Task: estimate the Stillinger-Weber (force field) result for Cd<sub>2</sub>Hg<sub>2</sub>ZnSe<sub>5</sub> (space group Cm, monoclinic) (-0.75% biaxial strain in the (001) plane).
Answer: lowest ω<sub>opt</sub>(Γ) (< 0 if imaginary) 52.75 1/cm

Q: What does DFT (PBEsol) give for ZnPdAu<sub>6</sub> (space group I4/mmm, tetragonal) (on the lattice of CdPdAu6)?
A: The lowest ω<sub>opt</sub>(Γ) (< 0 if imaginary) is 46.99 1/cm.

Task: estimate the DFT (PBEsol) result for Mg<sub>3</sub>Y (space group Pm-3m, cubic).
Answer: lowest ω<sub>opt</sub>(Γ) (< 0 if imaginary) 160.3 1/cm

Q: What does DFT (r2SCAN) give for Ba6Se3TeS2 (space group C2/m) (-2% biaxial strain in the (001) plane)?
A: The lowest ω<sub>opt</sub>(Γ) (< 0 if imaginary) is 49.81 1/cm, the ⟨ε<sub>∞</sub>⟩ is 4.828 and the mean long-wavelength refractive index is 2.197.